Calculated properties

[r²SCAN] AlIr2O6 [Pbcn], (131) surface plane: work function φ = 5.84 eV
[r²SCAN] La2MgTeSe3 [Pnma]: shear modulus = 12 GPa, Young's modulus E = 33 GPa
[HSE06+D3] beryllium oxide [R3m]: E_f = -2.88 eV atom⁻¹ [observed: BeO (hexagonal, P63mc): formation enthalpy = -610.9 kJ/mol, or -3.166 eV/atom (293 K)]
[r²SCAN] Nb6W5Pd [P4/mmm]: volume per atom = 16.8 Å³/atom
[r²SCAN] GdHfO2N [Pnma]: shear modulus = 99 GPa, Young's modulus E = 254 GPa
[r²SCAN] ScAl [I-4]: density ρ = 3.10 g/cm3, decomposition energy (negative if stable) = 44 meV atom⁻¹, crystal binding energy relative to isolated atoms = 4.24 eV atom⁻¹, density of states at the Fermi energy = 0.54 per eV per atom
[r²SCAN] tetragonal diplatinum silicide, (213) surface plane: γ_surf = 1.52 J/m²
[r²SCAN] Heusler Co2TiGa: shear modulus = 111 GPa, Young's modulus E = 276 GPa
[r²SCAN] TlPr7V4O16(AsO4)4 [I-42m]: volume per atom = 14.5 Å³/atom
[r²SCAN] ZrAuIn [F-43m]: E_f = -0.62 eV atom⁻¹
[r²SCAN] HfPt5Sn2 [I4/mmm]: E_f = -0.70 eV atom⁻¹
[HSE] Si2O4Se [R-3m]: calculated smallest direct band-gap energy E_g,dir = 3.55 eV, bandgap calculated with spin–orbit coupling (SOC) = 3.39 eV